Calculated properties

## rutile SnO2(001) surface (No. 136), 4.9 Å thick film
PBE results
average nearest-neighbor distance: 1.983 Å
extent of the slab's atomic coordinates along the surface normal: 3.433 Å
minimum distance between any two atoms: 1.967 Å

## zinc-blende MgSe(110) surface, 4.2 Å thick film
PBEsol results
average nearest-neighbor distance: 2.497 Å
extent of the slab's atomic coordinates along the surface normal: 2.429 Å
minimum distance between any two atoms: 2.497 Å